First-principles data

Task: estimate the HSE06 result for InGaB2As4 (#38).
Answer: formation energy from the elements 0.04 eV per atom

Q: What does WC give for TaNbW2 (P2/m) (remark: doubtful: it includes the strain energy of another functional's geometry)?
A: The formation energy from the elements is -0.06 eV per atom.

Q: What does SOGGA11 give for SnGeSeTe (#99)?
A: The formation energy from the elements is -0.25 eV per atom.

Q: What does PET-OMat-S (machine-learned potential) give for Zr2VAlN2 (#44)?
A: The formation energy from the elements is -0.81 eV per atom.

Task: estimate the SCAN result for GaSeF (#11) (remark: doubtful: it includes the strain energy of another functional's geometry).
Answer: formation energy from the elements -1.42 eV per atom

Task: estimate the TM result for InGeSn4Te6 (#12) (remark: doubtful: it includes the strain energy of another functional's geometry).
Answer: formation energy from the elements -0.24 eV per atom

Q: What does SCAN+rVV10 give for ZnPb4S2Te3 (#160) (remark: doubtful: it includes the strain energy of another functional's geometry)?
A: The formation energy from the elements is -0.30 eV per atom.

Task: estimate the r2SCAN+D3(BJ) result for Rh2ZnIn (#123).
Answer: formation energy from the elements -0.52 eV per atom

Task: estimate the HSE06 result for SrGe2S3 (#164).
Answer: formation energy from the elements -0.76 eV per atom

Task: estimate the MACE-MPA-0 (machine-learned potential) result for K2BaSnI6 (#146).
Answer: formation energy from the elements -1.42 eV per atom

Q: What does LDA give for Mo2Zn (#164)?
A: The formation energy from the elements is 0.08 eV per atom.

Q: What does r2SCAN give for Ti4Pt4In2BiSb (I-4)?
A: The formation energy from the elements is -0.81 eV per atom.